Simulation summary

* complex stacking fault on (1 1 1) with displacement vector 1/6[1 1 -2] in L12 Al3Lu: r²SCAN (remark: not checked against measurements) stacking fault energy 0.622 J/m²
* the stacking fault on (1 1 0) with displacement vector 1/4[1 -1 1] in C11b WSi2: r²SCAN (remark: not checked against measurements) stacking fault energy 0.521 J/m²
* intrinsic stacking fault on (1 1 1) with displacement vector 1/6[1 1 -2] in fcc Rh: r²SCAN (remark: not checked against measurements) stacking fault energy 0.253 J/m²
* intrinsic stacking fault on (1 1 1) with displacement vector 1/6[1 1 -2] in fcc Au: RPBE (remark: not checked against measurements) stacking fault energy 0.026 J/m²